First-principles data

Crystal; Theory; Mean atomic volume [Å³ per atom]
rock-salt GaSb; PBEsol; 23